Calculations on HfTiBr6 (space group P-31m) with SCAN yield a N(E) within ~0.4 eV of EF of 0.417 states/eV per atom and a spin polarisation near the Fermi level of 68.54 %.

With DFT-HSE06, we obtain for a neutral interstitial carbon atom in Ni2Cu3Al3 (space group P-62m) (24 atoms/cell) a N(E) within ~0.4 eV of EF of 0.264 states/eV per atom.

Calculations on a neutral N interstitial in Ta2V3Mo (space group R-3m) (24-atom cell) with r2SCAN-L yield a N(E) within ~0.4 eV of EF of 0.593 states/eV per atom.

With DFT (LDA), we obtain for antimony on the silicon site (site 1 of 4) in HfW2TiSi4 (space group Pm) (substitution level 1/16) a N(E) within ~0.4 eV of EF of 0.430 states/eV per atom.

With vdW-DF3-opt2, we obtain for Ta2GaC MAX phase (space group P63/mmc) a N(E) within ~0.4 eV of EF of 0.354 states/eV per atom.

Calculations on Mn2FeCo (space group Pmm2) with DFT (LDA) yield a N(E) within ~0.4 eV of EF of 1.202 states/eV per atom.

Calculations on Ti2Mo3Si3 (space group Ibam) with r2SCAN+D3(BJ) yield a N(E) within ~0.4 eV of EF of 0.577 states/eV per atom.

Calculations on Sc substituting for La in orthorhombic LaTiO3 (space group Pnma) (1 in 8) with DFT-HSE06 (remark: doubtful: the cells may differ in a second way, such as a distortion that only some of them made, so their differences needn't come from the stated change) yield a N(E) within ~0.4 eV of EF of 0.242 states/eV per atom.

With WC, we obtain for BaCaCoWO6 (space group F-43m) a N(E) within ~0.4 eV of EF of 0.330 states/eV per atom, a spin polarisation near the Fermi level of -84.35 % and a largest local magnetic moment (spin contribution) of 2.568 μ_B.

Calculations on Nb3CN2 (space group R32) with HISS yield a N(E) within ~0.4 eV of EF of 0.276 states/eV per atom.

With DFT-PBEsol, we obtain for a neutral interstitial nitrogen atom in Cu5Si2S7 (space group C2) (28 atoms/cell) (remark: doubtful: it relaxed to a cell whose proportions differ from the given one's by over 8%) a N(E) within ~0.4 eV of EF of 0.352 states/eV per atom.

Calculations on Ti2Ag (space group I4/mmm) with r2SCAN+SOC yield a N(E) within ~0.4 eV of EF of 0.734 states/eV per atom.

Calculations on P substituting for Se in Pt2AgSe4 (space group I41/amd) (1 in 16) with DFT-HSE06 yield a N(E) within ~0.4 eV of EF of 0.376 states/eV per atom.

Calculations on cobalt on the silicon site in Y5Si3 (space group P63/mcm) (substitution level 1/12) with DFT-HSE06 yield a N(E) within ~0.4 eV of EF of 0.473 states/eV per atom.

Calculations on arsenic on the germanium site in Pd7AlGe2 (space group I4/mmm) (substitution level 1/6) with SG4 yield a N(E) within ~0.4 eV of EF of 0.325 states/eV per atom.

With vdW-DF3-opt2, we obtain for HfNiGe (space group Pnma) a N(E) within ~0.4 eV of EF of 0.399 states/eV per atom.